Simulation summary

compound & space group & functional & remark & alloy formation enthalpy from the I-42d parent compounds AgAlSe$_2$ and AgAlS$_2$ [meV/atom] \\
\hline
Ag$_2$Al$_2$Se$_3$S & C2, monoclinic & HSE06 & doubtful: it includes the strain energy of another functional's geometry & 3.934 \\